First-principles data

## gaseous Hf(MeCp)(NMe2)2⁻, anion of: bis(dimethylamido)(methylcyclopentadienyl)hafnium
ωB97M-V//ωB97X-D3(BJ) results
remark: more diffuse functions might bind the anion more
ground-state multiplicity: 1

## gaseous PH2Cl, name: chlorophosphine
r2SCAN-D4//ωB97X-D3(BJ) results
remark: this method's mean absolute error is over its lab check's limit
vertical ionisation energy (VIE): 10.01 eV

## germanium, Na at an interstitial site (Naᵢ)
r2SCAN with HSE06 band edges results
remark: a lower state may be missing; this method missed its lab check
highest stable defect charge state: 1 e
lowest thermodynamically stable charge state: 0.00 e

## Cl on O's site in amorphous InGaZnO4 (cooled at 3 K/ps), at an O site originally bonded to Zn at 1.98 Å, In at 2.15 Å, In at 2.17 Å, In at 2.19 Å, Fermi level at the conduction band minimum, against ½Cl2 and ½O2
DD-PBE0 results
remark: a learned potential made the glass; not checked against measurements; one site in one model; includes a lasting rearrangement of the glass
defect formation energy, q = -1: 3.61 eV